Relaxed structures from a DFT study of N on O's site next to a vacancy of O in Al2O3 (R-3c)

They can include metastable forms, forms that only their symmetry keeps from distorting, and reference structures, such as a clean host or a free molecule. Many lattices were held, and may come from another functional. Learned potentials proposed many of the starting structures, and made any amorphous part.

A supercell with the defect (32 Al, 1 N and 46 O atoms, net moment 1 μB), relaxed in r2SCAN:
79
Lattice="4.7596 8.2438 0 9.5191 0 0 4.7596 -2.7479 -8.6642" pbc="T T T"
Al 9.524 -0.004 -8.424
Al 14.266 -0.005 -8.44
Al 11.903 4.136 -8.424
Al 16.654 4.117 -8.415
O 5.681 -1.369 -7.606
O 10.448 -1.375 -7.582
O 7.894 -0.094 -7.607
O 12.625 -0.112 -7.58
O 10.241 1.489 -7.566
O 14.961 1.508 -7.626
O 8.06 2.717 -7.551
O 12.807 2.759 -7.583
O 10.242 4.02 -7.595
O 15.001 4.016 -7.585
O 12.628 5.618 -7.572
O 17.391 5.605 -7.581
Al 7.04 1.338 -6.775
Al 11.905 1.375 -6.736
Al 9.533 5.523 -6.742
Al 14.281 5.501 -6.739
Al 11.902 -1.378 -6.258
Al 9.553 2.801 -6.307
Al 14.278 2.76 -6.259
Al 7.156 -1.339 -6.217
O 4.033 -1.492 -5.419
O 8.832 -1.494 -5.41
O 11.166 0.11 -5.413
N 6.507 0.171 -5.407
O 13.347 1.387 -5.417
O 11.165 2.637 -5.42
O 6.432 2.679 -5.433
O 8.803 4.229 -5.421
O 13.553 4.236 -5.41
O 10.979 5.485 -5.421
O 15.749 5.495 -5.411
Al 4.814 0.006 -4.619
Al 7.155 4.119 -4.583
Al 11.896 4.125 -4.573
Al 9.556 -0.06 -4.51
Al 7.049 1.34 -4.051
Al 11.917 1.369 -4.094
Al 9.528 5.505 -4.094
Al 14.288 5.474 -4.092
O 3.299 -0.008 -3.255
O 10.25 1.258 -3.267
O 7.876 2.824 -3.291
O 12.62 2.867 -3.25
O 10.439 4.123 -3.252
O 7.872 5.37 -3.252
O 8.098 0.013 -3.221
O 5.45 1.28 -3.201
O 5.688 4.113 -3.242
O 12.63 5.387 -3.249
O 10.244 6.979 -3.232
O 15.014 6.963 -3.23
Al 9.516 2.744 -2.422
Al 4.741 2.758 -2.389
Al 7.152 6.866 -2.407
Al 11.896 6.87 -2.406
Al 4.75 0.005 -1.936
Al 9.521 -0.002 -1.894
Al 7.132 4.121 -1.933
Al 11.89 4.123 -1.929
O 1.655 -0.11 -1.081
O 6.412 -0.114 -1.085
O 4.026 1.487 -1.077
O 8.786 1.489 -1.084
O 10.971 2.748 -1.092
O 6.219 2.754 -1.074
O 4.031 4.014 -1.091
O 8.779 4.005 -1.105
O 6.412 5.606 -1.083
O 11.172 5.606 -1.078
O 8.592 6.872 -1.085
O 13.353 6.862 -1.068
Al 4.762 5.488 -0.256
Al 9.506 5.497 -0.253
Al 2.382 1.383 -0.224
Al 7.134 1.369 -0.238

A supercell with the defect (32 Al, 1 N and 46 O atoms, net moment 1 μB), relaxed in HSE06:
79
Lattice="4.7596 8.2438 0 9.5191 0 0 4.7596 -2.7479 -8.6642" pbc="T T T"
Al 9.524 -0.004 -8.422
Al 14.265 -0.006 -8.44
Al 11.903 4.137 -8.423
Al 16.654 4.116 -8.414
O 5.681 -1.367 -7.605
O 10.449 -1.375 -7.582
O 7.895 -0.094 -7.607
O 12.624 -0.112 -7.58
O 10.243 1.491 -7.567
O 14.959 1.508 -7.627
O 12.807 2.76 -7.584
O 10.242 4.021 -7.595
O 15.001 4.016 -7.585
O 12.628 5.619 -7.571
O 17.39 5.605 -7.582
O 8.061 2.716 -7.55
Al 7.036 1.338 -6.779
Al 11.906 1.376 -6.737
Al 9.533 5.525 -6.743
Al 14.281 5.501 -6.74
Al 11.902 -1.378 -6.257
Al 9.556 2.804 -6.309
Al 14.278 2.761 -6.257
Al 7.156 -1.337 -6.213
O 4.033 -1.493 -5.42
O 8.834 -1.494 -5.408
O 11.167 0.11 -5.413
N 6.509 0.174 -5.407
O 13.347 1.388 -5.418
O 11.165 2.637 -5.42
O 6.432 2.679 -5.432
O 8.804 4.229 -5.421
O 13.553 4.237 -5.41
O 10.979 5.486 -5.421
O 15.749 5.495 -5.411
Al 4.814 0.005 -4.623
Al 7.156 4.118 -4.585
Al 11.896 4.125 -4.573
Al 9.56 -0.063 -4.508
Al 11.917 1.369 -4.093
Al 9.528 5.505 -4.093
Al 14.288 5.472 -4.09
Al 7.047 1.339 -4.047
O 3.299 -0.009 -3.256
O 10.251 1.257 -3.266
O 7.875 2.822 -3.29
O 12.619 2.867 -3.25
O 10.439 4.123 -3.252
O 7.872 5.369 -3.253
O 8.101 0.012 -3.222
O 5.448 1.28 -3.201
O 5.688 4.112 -3.241
O 12.63 5.387 -3.249
O 10.245 6.979 -3.233
O 15.015 6.962 -3.23
Al 9.515 2.743 -2.424
Al 4.74 2.758 -2.39
Al 7.153 6.866 -2.408
Al 11.897 6.87 -2.407
Al 4.75 0.006 -1.936
Al 9.521 -0.002 -1.892
Al 7.132 4.12 -1.932
Al 11.889 4.123 -1.928
O 1.655 -0.11 -1.08
O 6.413 -0.115 -1.086
O 4.026 1.487 -1.076
O 8.785 1.488 -1.085
O 10.97 2.748 -1.092
O 6.218 2.754 -1.074
O 4.031 4.014 -1.091
O 8.779 4.004 -1.106
O 6.412 5.606 -1.083
O 11.172 5.607 -1.077
O 8.592 6.872 -1.085
O 13.353 6.862 -1.068
Al 4.763 5.488 -0.259
Al 9.505 5.497 -0.255
Al 2.382 1.384 -0.224
Al 7.133 1.369 -0.239

A supercell with the defect (32 Al, 1 N and 46 O atoms, net moment 1 μB), relaxed in PBEsol:
79
Lattice="4.7596 8.2438 0 9.5191 0 0 4.7596 -2.7479 -8.6642" pbc="T T T"
Al 9.525 -0.005 -8.423
Al 14.266 -0.006 -8.437
Al 11.902 4.136 -8.422
Al 16.654 4.116 -8.413
O 5.683 -1.37 -7.604
O 10.45 -1.376 -7.583
O 7.895 -0.096 -7.606
O 12.624 -0.114 -7.58
O 10.241 1.489 -7.566
O 14.96 1.509 -7.624
O 8.061 2.715 -7.552
O 12.808 2.759 -7.583
O 10.24 4.017 -7.595
O 15.001 4.014 -7.585
O 12.627 5.618 -7.571
O 17.39 5.605 -7.581
Al 7.043 1.337 -6.778
Al 11.906 1.375 -6.738
Al 9.532 5.52 -6.744
Al 14.281 5.5 -6.741
Al 11.902 -1.377 -6.255
Al 9.548 2.793 -6.299
Al 14.28 2.758 -6.256
Al 7.154 -1.342 -6.218
O 4.034 -1.494 -5.418
O 8.831 -1.496 -5.411
O 11.164 0.112 -5.414
N 6.51 0.17 -5.406
O 13.347 1.386 -5.417
O 11.165 2.634 -5.418
O 6.437 2.676 -5.432
O 8.803 4.229 -5.42
O 13.555 4.236 -5.41
O 10.977 5.483 -5.422
O 15.747 5.496 -5.411
Al 4.814 0.005 -4.62
Al 7.155 4.122 -4.583
Al 11.897 4.125 -4.574
Al 9.547 -0.05 -4.521
Al 11.916 1.369 -4.092
Al 9.528 5.505 -4.092
Al 14.288 5.477 -4.089
Al 7.05 1.344 -4.05
O 3.301 -0.009 -3.258
O 10.249 1.259 -3.267
O 7.875 2.827 -3.289
O 12.618 2.868 -3.25
O 10.44 4.124 -3.251
O 7.872 5.37 -3.252
O 8.098 0.017 -3.221
O 5.448 1.279 -3.203
O 5.689 4.113 -3.243
O 12.629 5.387 -3.249
O 10.243 6.981 -3.232
O 15.011 6.967 -3.231
Al 9.516 2.745 -2.422
Al 4.741 2.759 -2.392
Al 7.151 6.867 -2.41
Al 11.897 6.872 -2.409
Al 4.75 0.005 -1.934
Al 9.522 -0.002 -1.895
Al 7.133 4.12 -1.93
Al 11.89 4.124 -1.927
O 1.657 -0.111 -1.082
O 6.413 -0.116 -1.085
O 4.027 1.488 -1.077
O 8.787 1.49 -1.085
O 10.97 2.748 -1.091
O 6.218 2.754 -1.075
O 4.032 4.013 -1.09
O 8.781 4.003 -1.104
O 6.413 5.607 -1.083
O 11.173 5.608 -1.077
O 8.591 6.873 -1.084
O 13.351 6.863 -1.068
Al 4.762 5.489 -0.257
Al 9.505 5.498 -0.255
Al 2.383 1.383 -0.227
Al 7.135 1.368 -0.241

A supercell with the defect (32 Al, 1 N and 46 O atoms, net moment 1 μB), relaxed in RPBE:
79
Lattice="4.7596 8.2438 0 9.5191 0 0 4.7596 -2.7479 -8.6642" pbc="T T T"
Al 9.526 -0.006 -8.423
Al 14.267 -0.006 -8.436
Al 11.901 4.135 -8.421
Al 16.655 4.115 -8.413
O 5.679 -1.37 -7.602
O 10.446 -1.378 -7.584
O 7.899 -0.092 -7.603
O 12.626 -0.11 -7.58
O 10.239 1.482 -7.561
O 14.963 1.504 -7.623
O 12.804 2.758 -7.583
O 10.242 4.017 -7.593
O 15.003 4.017 -7.585
O 12.628 5.615 -7.572
O 17.392 5.6 -7.581
O 8.056 2.712 -7.547
Al 7.044 1.335 -6.774
Al 11.905 1.376 -6.738
Al 9.533 5.516 -6.743
Al 14.281 5.5 -6.741
Al 11.902 -1.377 -6.256
Al 9.542 2.783 -6.292
Al 14.281 2.757 -6.256
Al 7.153 -1.341 -6.216
O 4.032 -1.49 -5.418
O 8.829 -1.488 -5.413
O 11.159 0.11 -5.416
N 6.512 0.169 -5.405
O 13.351 1.386 -5.417
O 11.16 2.636 -5.416
O 6.438 2.678 -5.432
O 8.801 4.222 -5.418
O 13.553 4.233 -5.41
O 10.982 5.484 -5.422
O 15.751 5.496 -5.411
Al 4.818 0.006 -4.622
Al 7.155 4.122 -4.582
Al 11.897 4.124 -4.574
Al 9.54 -0.04 -4.527
Al 7.052 1.345 -4.055
Al 11.915 1.368 -4.092
Al 9.528 5.506 -4.091
Al 14.289 5.481 -4.09
O 3.297 -0.009 -3.258
O 10.247 1.266 -3.272
O 7.88 2.822 -3.292
O 12.62 2.865 -3.25
O 7.874 5.374 -3.251
O 8.094 0.018 -3.225
O 5.451 1.283 -3.205
O 5.685 4.114 -3.244
O 10.437 4.125 -3.25
O 12.632 5.392 -3.25
O 10.246 6.978 -3.233
O 15.013 6.968 -3.233
Al 9.516 2.746 -2.422
Al 4.741 2.759 -2.393
Al 7.15 6.868 -2.41
Al 11.897 6.873 -2.409
Al 4.75 0.005 -1.936
Al 9.522 -0.002 -1.898
Al 7.132 4.121 -1.931
Al 11.89 4.124 -1.926
O 1.654 -0.106 -1.082
O 6.411 -0.112 -1.086
O 4.025 1.484 -1.077
O 8.785 1.486 -1.085
O 10.975 2.747 -1.091
O 6.223 2.754 -1.075
O 4.03 4.017 -1.089
O 8.779 4.007 -1.104
O 6.41 5.603 -1.082
O 11.171 5.604 -1.076
O 8.595 6.873 -1.085
O 13.356 6.862 -1.068
Al 4.763 5.489 -0.253
Al 9.505 5.497 -0.255
Al 2.383 1.383 -0.226
Al 7.135 1.368 -0.241
